Calculated properties

## Na4FePtO6 in No. 5
r²SCAN+U results
Fe 3d contribution to N(E_F) in states per eV per Fe atom: 0.28
Pt 5d contribution to N(E_F) in states per eV per Pt atom: 1.75
O 2p contribution to N(E_F) in states per eV per O atom: 0.62

## NbOsB in Pbam
r²SCAN results
avg. Bader charge (Nb): 1.45 e
avg. Bader charge (Os): -0.73 e
avg. Bader charge (B): -0.71 e

## RhPO4 in No. 74
GW (G0W0@r²SCAN) results
theoretical band gap E_g: 3.14 eV

## ScAgIn2 in P4/mmm
r²SCAN results
B_0: 77 GPa